Crystal  System  Functional  Remark  Defect-induced shift in the O 1s binding energy of the same atom [eV]
a-Al2O3 on a-SiO2  O atom (bonded to 2 Al at 1.71 to 1.72 Å with an angle of 167°; 3.3 Å from the defect's centre; 4.7 Å into the amorphous Al2O3 from the interface) at an O vacancy with added 2 H (charge +4; 2.0 Å into the amorphous Al2O3 from the interface) in a stack  HSE06 ΔSCF  atoms' shifts narrowly missed their lab check; one small model of the interface; includes a wider rearrangement of the stack; an unsure alignment; atoms move off their sites; the passivant doesn't stay bonded at the defect  2.47